Calculated properties

According to DD-PBE0 on HSE06 geometries, interstitial Hf in diamond cubic Si (Fd-3m) (charge +2, spin 1, about C3v symmetry, nucleus: Si with 4 Si at 2.33 to 2.44 Å and 1 Hf at 2.56 Å, 2.56 Å from the atom with the most spin) (remark: the ground state is unsure; the isotropic part lacks core polarization) has an A_iso(²⁹Si) of 4.52 MHz and an anisotropic HF interaction constant b for ²⁹Si (defined by A∥ = a + 2b) of 1.05 MHz.